Computed values

PBE0-D3(BJ)/SMD//B3LYP-D4 with 12 explicit outer waters predicts that the reaction [Co(H₂O)₆]²⁺ + C₅H₁₀NO₂S⁻ ⇌ [Co(C₅H₁₀NO₂S)(H₂O)₃]⁺ + 3 H₂O in aqueous solution (ligand, in any protonation state: L-methioninate) (remark: the same calculation in ωB97M-V/SMD missed its lab check; the method's mean absolute error on like measurements is 2.2 log units) has a common logarithm of the equilibrium binding constant at 25 °C of 12.2.
DLPNO-CCSD(T)/CBS//B3LYP-D4 plus ωB97M-V/SMD solvation with no outer waters gives the reaction [Ga(H₂O)₆]³⁺ + NCS⁻ ⇌ [Ga(NCS)(H₂O)₅]²⁺ + H₂O in aqueous solution (ligand, in any protonation state: thiocyanate) (remark: the same calculation in ωB97M-V/SMD missed its lab check; the method's mean absolute error on like measurements is 9.5 log units) a common logarithm of the equilibrium binding constant at 25 °C of 9.0.